## trigonal SrBePH [P3m1]
HSE06 results
computed Eg^dir: 3.084 eV
hole conductivity effective mass (directional harmonic mean): 0.750 m_0

## triclinic Li2MgGeSe3S [P1]
r2SCAN results
computed Eg^dir: 2.668 eV

## monoclinic ScYTl2Te3S [Pm]
HSE06 results
computed Eg^dir: 1.355 eV

## monoclinic ScAlTa2O8 [P2/m]
HSE06 results
computed Eg^dir: 3.831 eV

## cubic TiPtSi [F-43m], at 2 GPa
DD-r2SCANH results
computed Eg^dir: 2.409 eV

## ilmenite-type LiNbO3 [R-3]
TPSSh results
computed Eg^dir: 5.083 eV
measured: LiNbO3 (R3c): smallest direct gap = 3.8 eV (single crystal, optical absorption)

## tetragonal K2AgSbO4 [I-4], under biaxial strain of +1% in the (001) plane
HSE06 results
computed Eg^dir: 2.548 eV
strain energy: 0.530 meV atom⁻¹
mean biaxial stress (tension positive): 0.486 GPa

## rhombohedral ordered Al0.4Ga0.6P0.8Sb0.2 [R3m]
HSE06 results
computed Eg^dir: 0.661 eV
hole conductivity effective mass (directional harmonic mean): 0.220 m_0